A defect pair of a hafnium atom occupying a gallium lattice site and a lithium atom occupying a gallium lattice site in β-gallium oxide (lowest-energy structure taken separately for each charge) was studied in DD-r²SCAN (remark: the supercell may bias an open shell's anisotropy; not checked against measurements), where its minimum eigenvalue of the elastic dipole tensor P(q = +1), electron chemical potential at the VBM (positive for a defect that expands the host) equals 11.2 eV, its middle principal elastic dipole moment at charge +1, Fermi level at VBM (sign convention: positive expands the crystal) equals 12.5 eV and its largest eigenvalue of the defect force-dipole tensor at charge +1, with the Fermi level at the valence band edge (positive when the defect expands the lattice) equals 13.9 eV. A defect pair of substitutional arsenic and substitutional sulfur in c-silicon (lowest-energy structure taken separately for each charge) was studied in HSE06, where its P_min (q = 0), lowest principal value of the elastic dipole tensor P_ij (P > 0 for expansion) equals -2.6 eV, its median of the three elastic dipole tensor eigenvalues for the defect with charge 0 (positive when the crystal tends to expand) equals -2.6 eV and its largest principal value of the elastic dipole tensor in charge state 0 (positive for lattice expansion) equals 9.1 eV. Within r²SCAN, Sn on Si's site next to a vacancy of O in alpha-quartz SiO2 [P3221] (in its lowest form at each charge) (remark: not checked against measurements) is found to have a P_min (q = 0), lowest principal value of the elastic dipole tensor P_ij (P > 0 for expansion) of -4.2 eV, a median of the three elastic dipole tensor eigenvalues for the defect with charge 0 (positive when the crystal tends to expand) of 2.3 eV and a largest principal value of the elastic dipole tensor in charge state 0 (positive for lattice expansion) of 4.4 eV. A defect pair of a strontium atom occupying a zirconium lattice site and a titanium atom occupying a zirconium lattice site in monoclinic zirconia [P21/c] (lowest-energy structure taken separately for each charge) was studied in HSE06 (remark: not checked against measurements), where its minimum eigenvalue of the elastic dipole tensor P(q = -2), electron chemical potential at the VBM (positive for a defect that expands the host) equals 5.7 eV, its middle principal elastic dipole moment at charge -2, Fermi level at VBM (sign convention: positive expands the crystal) equals 8.7 eV and its largest eigenvalue of the defect force-dipole tensor at charge -2, with the Fermi level at the valence band edge (positive when the defect expands the lattice) equals 23.8 eV. A palladium atom occupying a tin lattice site in rutile tin dioxide [P42/mnm] (lowest-energy structure taken separately for each charge) was studied in HSEsol (remark: the supercell may bias an open shell's anisotropy; not checked against measurements), where its minimum eigenvalue of the elastic dipole tensor P(q = -1), electron chemical potential at the VBM (positive for a defect that expands the host) equals -2.5 eV, its middle principal elastic dipole moment at charge -1, Fermi level at VBM (sign convention: positive expands the crystal) equals -1.9 eV and its largest eigenvalue of the defect force-dipole tensor at charge -1, with the Fermi level at the valence band edge (positive when the defect expands the lattice) equals 4.4 eV. Within HSE06, interstitial Au in alpha-Al2O3 [R-3c] (in its lowest form at each charge) (remark: not checked against measurements) is found to have a minimum eigenvalue of the elastic dipole tensor P(q = +1), electron chemical potential at the VBM (positive for a defect that expands the host) of 29.4 eV, a middle principal elastic dipole moment at charge +1, Fermi level at VBM (sign convention: positive expands the crystal) of 33.5 eV and a largest eigenvalue of the defect force-dipole tensor at charge +1, with the Fermi level at the valence band edge (positive when the defect expands the lattice) of 51.8 eV. A defect pair of a calcium atom occupying an aluminum lattice site and a germanium atom occupying an aluminum lattice site in wurtzite aluminum nitride [P63mc] (lowest-energy structure taken separately for each charge) was studied in r²SCAN (remark: not checked against measurements), where its P_min (q = 0), lowest principal value of the elastic dipole tensor P_ij (P > 0 for expansion) equals 14.1 eV, its median of the three elastic dipole tensor eigenvalues for the defect with charge 0 (positive when the crystal tends to expand) equals 17.6 eV and its largest principal value of the elastic dipole tensor in charge state 0 (positive for lattice expansion) equals 19.2 eV. Within PBEsol, a defect pair of a lanthanum atom occupying an yttrium lattice site and the yttrium vacancy in cubic yttrium oxide [Ia-3] (in the lowest-lying minimum on its diffusion path) (remark: a rival form or path lies close; not checked against measurements) is found to have a minimum eigenvalue of the elastic dipole tensor P(q = -3), electron chemical potential at the VBM (positive for a defect that expands the host) of 13.7 eV, a middle principal elastic dipole moment at charge -3, Fermi level at VBM (sign convention: positive expands the crystal) of 18.4 eV and a largest eigenvalue of the defect force-dipole tensor at charge -3, with the Fermi level at the valence band edge (positive when the defect expands the lattice) of 26.3 eV. Within HSE06, a defect pair of a boron atom occupying a magnesium lattice site and a sodium atom occupying a magnesium lattice site in periclase (magnesium oxide) (lowest-energy structure taken separately for each charge) (remark: the supercell may bias an open shell's anisotropy; not checked against measurements) is found to have a minimum eigenvalue of the elastic dipole tensor P(q = +1), electron chemical potential at the VBM (positive for a defect that expands the host) of 5.3 eV, a middle principal elastic dipole moment at charge +1, Fermi level at VBM (sign convention: positive expands the crystal) of 9.9 eV and a largest eigenvalue of the defect force-dipole tensor at charge +1, with the Fermi level at the valence band edge (positive when the defect expands the lattice) of 13.0 eV. Within DD-r²SCAN, a defect pair of a boron atom occupying a gallium lattice site and an iron atom occupying a gallium lattice site in wurtzite gallium nitride (lowest-energy structure taken separately for each charge) (remark: not checked against measurements) is found to have a minimum eigenvalue of the elastic dipole tensor P(q = +1), electron chemical potential at the VBM (positive for a defect that expands the host) of -14.0 eV, a middle principal elastic dipole moment at charge +1, Fermi level at VBM (sign convention: positive expands the crystal) of -9.9 eV and a largest eigenvalue of the defect force-dipole tensor at charge +1, with the Fermi level at the valence band edge (positive when the defect expands the lattice) of 0.0 eV. In on Hf's site next to S on O's site in monoclinic HfO2 [P21/c] (in its lowest form at each charge) was studied in DD-r²SCAN (remark: not checked against measurements), where its minimum eigenvalue of the elastic dipole tensor P(q = +3), electron chemical potential at the VBM (positive for a defect that expands the host) equals 8.5 eV, its middle principal elastic dipole moment at charge +3, Fermi level at VBM (sign convention: positive expands the crystal) equals 19.5 eV and its largest eigenvalue of the defect force-dipole tensor at charge +3, with the Fermi level at the valence band edge (positive when the defect expands the lattice) equals 29.9 eV. Al on Si's site next to F on O's site in Si2N2O [Cmc21] (in its lowest form at each charge) was studied in DD-r²SCAN (remark: the pair may not be bound; not checked against measurements), where its minimum eigenvalue of the elastic dipole tensor P(q = -2), electron chemical potential at the VBM (positive for a defect that expands the host) equals 0.8 eV, its middle principal elastic dipole moment at charge -2, Fermi level at VBM (sign convention: positive expands the crystal) equals 10.0 eV and its largest eigenvalue of the defect force-dipole tensor at charge -2, with the Fermi level at the valence band edge (positive when the defect expands the lattice) equals 11.1 eV. A defect pair of a nitrogen atom occupying an oxygen lattice site and an yttrium atom occupying a titanium lattice site in anatase titanium dioxide [I41/amd] (lowest-energy structure taken separately for each charge) was studied in r²SCAN (remark: the pair may not be bound; not checked against measurements), where its minimum eigenvalue of the elastic dipole tensor P(q = -2), electron chemical potential at the VBM (positive for a defect that expands the host) equals 19.2 eV, its middle principal elastic dipole moment at charge -2, Fermi level at VBM (sign convention: positive expands the crystal) equals 25.3 eV and its largest eigenvalue of the defect force-dipole tensor at charge -2, with the Fermi level at the valence band edge (positive when the defect expands the lattice) equals 28.3 eV. Within HSE06, a defect pair of an aluminum atom occupying a scandium lattice site and the scandium vacancy in cubic scandium oxide [Ia-3] (lowest-energy structure taken separately for each charge) (remark: the supercell may bias an open shell's anisotropy; not checked against measurements) is found to have a P_min (q = 0), lowest principal value of the elastic dipole tensor P_ij (P > 0 for expansion) of -9.8 eV, a median of the three elastic dipole tensor eigenvalues for the defect with charge 0 (positive when the crystal tends to expand) of -3.7 eV and a largest principal value of the elastic dipole tensor in charge state 0 (positive for lattice expansion) of -1.0 eV. Mg on Ga's site next to O on As's site in zinc-blende GaAs [F-43m] (in its lowest form at each charge) was studied in DD-r²SCAN, where its minimum eigenvalue of the elastic dipole tensor P(q = -1), electron chemical potential at the VBM (positive for a defect that expands the host) equals -10.0 eV, its middle principal elastic dipole moment at charge -1, Fermi level at VBM (sign convention: positive expands the crystal) equals -9.0 eV and its largest eigenvalue of the defect force-dipole tensor at charge -1, with the Fermi level at the valence band edge (positive when the defect expands the lattice) equals 1.5 eV. Within HSE06, a defect pair of an aluminum atom occupying a germanium lattice site and the oxygen vacancy in alpha-quartz germanium dioxide (lowest-energy structure taken separately for each charge) (remark: the supercell may bias an open shell's anisotropy; not checked against measurements) is found to have a P_min (q = 0), lowest principal value of the elastic dipole tensor P_ij (P > 0 for expansion) of -2.5 eV, a median of the three elastic dipole tensor eigenvalues for the defect with charge 0 (positive when the crystal tends to expand) of -0.3 eV and a largest principal value of the elastic dipole tensor in charge state 0 (positive for lattice expansion) of 4.6 eV.